Calculated properties

When Sc_{La} (site 2 of 2) in monoclinic Al11La3 (C2/m, #12) (1/6 substitution) is calculated with PET-OMat-S (machine-learned potential), the substitution energy E_sub is 0.87 eV.
We ran r2SCAN on As_{Ge} in 2H-SiGe (1/18 substitution) (remark: doubtful: it includes the strain energy of another functional's geometry) and found that its substitution energy E_sub is 0.64 eV.
We ran PBEsol on Si substituting for Al (site 1 of 3) in InAl3N4 (P3m1) (1 in 12) and found that its substitution energy E_sub is 1.40 eV.
We ran MACE-MPA-0 (machine-learned potential) on Sb_{Ge} (site 2 of 3) in monoclinic Ge3Si5 (Pm, #6) (1/12 substitution) and found that its substitution energy E_sub is 0.46 eV.
We ran PBE on Bi_{Sn} (site 2 of 2) in orthorhombic Sn2GeSiO8 (Pmmm, #47) (1/8 substitution) and found that its substitution energy E_sub is 3.07 eV.
We ran r2SCAN on Al_{Zn} (next to 4 S) in tetragonal Zn5S3Se2 (I-4m2, #119) (1/25 substitution) (remark: doubtful) and found that its substitution energy E_sub is 1.15 eV.
We ran LDA on F substituting for O in α-quartz SiO2 (P3121) (1 in 18) (remark: doubtful: it includes the strain energy of another functional's geometry) and found that its substitution energy E_sub is 3.22 eV.
When Hf_{Zr} in hexagonal TaZrB4 (P6/mmm, #191) (1/4 substitution) is calculated with PBE (remark: doubtful: it includes the strain energy of another functional's geometry), the substitution energy E_sub is 0.13 eV.
When Nb_{Re} (12-fold site) in orthorhombic Re3N (Amm2, #38) (1-in-24 doping, with +3% equibiaxial strain parallel to (11-20)) is calculated with PBEsol, the substitution energy E_sub is -0.01 eV.
When P_{As} in orthorhombic GaIn2AsSb2 (Pmn21, #31) (1/4 substitution) is calculated with PET-MAD-S 1.6 (machine-learned potential), the substitution energy E_sub is 0.08 eV.
When In_{Al} in tetragonal Al2Mg (I41/amd, #141) (1-in-16 doping, with +1.5% equibiaxial strain parallel to (001)) is calculated with WC (remark: doubtful: it includes the strain energy of another functional's geometry), the substitution energy E_sub is 0.29 eV.
When Pb_{In} in rhombohedral InSc2Y2N5 (R3m, #160) (1/4 substitution) is calculated with r2SCAN (remark: doubtful), the substitution energy E_sub is 2.50 eV.
When P_{Sb} in cubic Na3SbO4 (P-43n, #218) (1/4 substitution) is calculated with r2SCAN+rVV10 (remark: doubtful: it includes the strain energy of another functional's geometry), the substitution energy E_sub is -4.82 eV.
We ran LDA on Sb_{Mg} (next to 3 S and 1 Se) in rhombohedral Mg2SSe (R3m, #160) (1/14 substitution) (remark: doubtful: it includes the strain energy of another functional's geometry) and found that its substitution energy E_sub is 3.99 eV.
When Nb_{Ti} in orthorhombic Ti2SeS (Imm2, #44) (1/16 substitution) is calculated with PBE, the substitution energy E_sub is 0.93 eV.
We ran MACE-MPA-0 (machine-learned potential) on N_{S} (next to 2 Mo and 1 Ti) in orthorhombic ReMo2TiS8 (Pmm2, #25) (1/16 substitution) (remark: doubtful: it includes the strain energy of another functional's geometry) and found that its substitution energy E_sub is 1.25 eV.